Calculations on the Y_Zr–H_i center in ordered Hf0.5Zr0.5O2 (Pc) (polar orthorhombic phase, Hf and Zr in alternate (001) planes, charge -1, spin 1/2, about C1 symmetry, nucleus: Zr with 7 O at 2.11 to 2.28 Å and 1 H at 2.50 Å, with the most spin) with DD-PBE0 on HSE06 geometries (remark: hardly checked against measurements for such a metal; this charge is never the stable one; much of the isotropic part may be the PAW potential's error; the isotropic part is numerically unsure by about 3 MHz; the orbital term is left out, and may be large; the isotropic part lacks core polarization) yield an isotropic component of the ⁹¹Zr hyperfine tensor of 50.5 MHz.
With r2SCAN on HSE06 geometries, we obtain for the F_O–Ga_Zr center in monoclinic ZrO2 (P2_1/c) (charge +1, spin 1/2, on the O site with 3 Zr at a mean 2.09 Å, about C1 symmetry, nucleus: Zr with 7 O at 2.04 to 2.33 Å, 2.33 Å from the atom with the most spin) (remark: a lower, rearranged state exists; the isotropic part is numerically unsure by about 3 MHz; the isotropic part lacks core polarization; in a test radical the isotropic part was over 25% off the all-electron value) an isotropic component of the ⁹¹Zr hyperfine tensor of 6.84 MHz.
With PBEsol on HSE06 geometries, we obtain for a vacancy of O next to a vacancy of O in ZrSiO4 (I41/amd) (charge +1, spin 1/2, about C2v symmetry, nucleus: Zr with 7 O at 2.05 to 2.25 Å, 3.7 Å from the atom with the most spin, mean of 2 alike) (remark: hardly checked against measurements for such a metal; much of the isotropic part may be the PAW potential's error; the isotropic part is numerically unsure by about 3 MHz; the orbital term is left out, and may be large; the isotropic part lacks core polarization) an isotropic component of the ⁹¹Zr hyperfine tensor of -13.3 MHz.
Calculations on Ge on Al's site next to Zr on Al's site in alpha-Al2O3 (R-3c) (charge +1, spin 1/2, about C3 symmetry, nucleus: Zr with 6 O at 2.04 to 2.08 Å, part of the defect, 2.74 Å from the atom with the most spin) with HSE06 (remark: this charge is never the stable one; the isotropic part is numerically unsure by about 3 MHz; the isotropic part lacks core polarization) yield an isotropic component of the ⁹¹Zr hyperfine tensor of 12.7 MHz.